Calculated properties

At the r2SCAN level, a Zn atom (bonded to 6 O; 2.37 Å from the defect) at interstitial H (charge +1; as a hydroxyl; nearest metals Zn at 2.4 Å, Zn at 2.5 Å, Ga at 2.6 Å, In at 2.8 Å and Zn at 2.8 Å) in InGaZnO4 (amorphous, quench rate = 270 K/ps) (remark: such values missed their lab check; a learned potential made the glass; includes a lasting rearrangement of the glass) shows a zinc-67 quadrupolar coupling C_Q of -15.7 MHz and an EFG asymmetry parameter η of 0.03.